Computed values

When Hf2Ta3Ru (P63/mmc) is calculated with DFT-r2SCAN, the bulk elastic modulus is 187 GPa.